Simulation summary

1. substitutional Cl on the Rh site at the Σ3 (112)[1-10] symmetric tilt grain boundary of CsCl-type RhAl, substituting on the most compressed Rh site, one solute atom per 0.87 nm²: r2SCAN (remark: not checked against measurements) segregation energy from substitutional solution in the RhAl bulk (negative when the solute is bound) -0.44 eV
2. Cu-for-Al substitution at the coincidence-site-lattice interface of RhAl(110) with O-terminated α-quartz SiO2(0001), most compressed Al site substituted (one solute per 1.25 nm²), 10:6 commensurate cells, misorientation 0°, SiO2 strains 0.9% and -1.1%: r2SCAN (remark: not checked against measurements; an idealized interface, with no sites tried inside the SiO2; the partner has distorted) segregation energy from substitutional solution in the RhAl bulk (negative when the solute is bound) 3.15 eV